Calculated properties

Sr2Pd4CuGa3 (No. 115) / DFT (r2SCAN) / Sr 4d PDOS at EF (states/eV/Sr atom) 0.44 / Pd 4d PDOS at EF (states/eV/Pd atom) 0.25 / Cu 3d PDOS at EF (states/eV/Cu atom) 0.12 / Ga 4s PDOS at EF (states/eV/Ga atom) 0.070 / Ga 4p PDOS at EF (states/eV/Ga atom) 0.67
Cs3La3PuTe8 (No. 166) / r²SCAN+rVV10 / modulus of the lanthanum nuclear quadrupole coupling e²Qq/h 15.3 MHz / highest-frequency La NQR line 3.27 MHz